Computed values

Within DFT (LDA), InAlPSb in R3m is found to have a density of states within about 0.2 eV of the Fermi energy of 0.077 states/eV per atom.
Within DFT (PBEsol), MnCu in R-3m (remark: doubtful) is found to have a density of states within about 0.2 eV of the Fermi energy of 1.154 states/eV per atom and a ⟨vF⟩ of 3.391 10⁵ m/s.
Within DFT (LDA), the (100) surface of Sc3CoC4 in Immm (3.4 Å film) is found to have a density of states within about 0.2 eV of the Fermi energy of 0.934 states/eV per atom.
Within optB86b-vdW, NbSTe in R3m is found to have a density of states within about 0.2 eV of the Fermi energy of 0.965 states/eV per atom and a ⟨vF⟩ of 2.207 10⁵ m/s.
Within DFT (PBEsol), the (10-10) surface of MoCrC2 in P-3m1 (9.7 Å film) (remark: doubtful) is found to have a density of states within about 0.2 eV of the Fermi energy of 0.535 states/eV per atom.
Within DFT (LDA), the (0001) surface of Li5Sn2 in R-3m (6.6 Å film) is found to have a density of states within about 0.2 eV of the Fermi energy of 0.438 states/eV per atom.
rock salt aluminum arsenide was studied in DFT (PBEsol), where its density of states within about 0.2 eV of the Fermi energy equals 0.396 states/eV per atom and its ⟨vF⟩ equals 7.587 10⁵ m/s.
cubic palladium diselenide (010) (12.5 Å thick film) was studied in DFT (LDA), where its density of states within about 0.2 eV of the Fermi energy equals 0.463 states/eV per atom.
Within LDA (VWN), a (001) thin film of cobalt (thickness ~14 Å, Fe replacing the outermost Co atoms) is found to have a density of states within about 0.2 eV of the Fermi energy of 1.229 states/eV per atom, a spin polarization P close to the Fermi level of -65.05 % and a largest single-site spin moment (m_max) of 2.626 μB.
fluorite-type CoSi2 in Fm-3m was studied in DFT (PBE), where its density of states within about 0.2 eV of the Fermi energy equals 0.340 states/eV per atom and its ⟨vF⟩ equals 7.488 10⁵ m/s.
Within PBEsol+D3(BJ), Na6ZnGe2 (010) in C2/m (10.4 Å thick film) is found to have a density of states within about 0.2 eV of the Fermi energy of 0.209 states/eV per atom.
LaCo2GeSi in I4mm was studied in DFT (PBE), where its density of states within about 0.2 eV of the Fermi energy equals 0.842 states/eV per atom.